Simulation summary

Ga3AlP4 [I-42m] by G0W0 with spin-orbit coupling => theoretical band gap 2.4 eV
Ca4ZrN4 [P-1] by r²SCAN => lattice thermal conductivity in its best direction at 300 K by the Boltzmann equation in r2SCAN 7.74 W/(m K)
α-Co3Sn2 by PBEsol => density 9.60 g/cm³, energy above competing phases 63 meV/atom, states at Fermi level 1.04 per eV per atom
Ti2Sn3O10 [Cmm2] by r²SCAN => energy of formation -2.4 eV/atom
AgInSiS4 [I-4] by HSE06 with spin-orbit coupling where it matters, at 300 K => density-of-states mass of the electrons in HSE06 0.29 mₑ
ZrNb3C4 [R-3m] by r²SCAN => depth of absorption at 30.4 nm by TDDFT 7.0 nm, depth of absorption at 58.4 nm by TDDFT 6.5 nm, reflectance at 30.4 nm by TDDFT 3.34 %, reflectance at 58.4 nm by TDDFT 33.2 %
ZnBeO2 [Pna2_1] by HSE06 => theoretical band gap 4.8 eV
BaZrN2 (001) [P4/nmm] by r2SCAN+rVV10 => surface energy 0.8 J/m2
AlTe [P63/mmc] by PBEsol, with the gap widened to HSE06's => electronic permittivity with the gap widened to HSE06's 7.2, static permittivity with the gap widened to HSE06's 8.7
Cu2BeGeTe4 (110) [I-4] by r2SCAN+rVV10 (remark: may be polar) => surface energy 0.6 J/m2
Zr3InC2 MAX phase by r2SCAN, from the optical spectrum => plasma energy of the free electrons 3.56 eV
Sr4Cu2O7 [Cmmm] by r2SCAN+U => volume 17 Å³/atom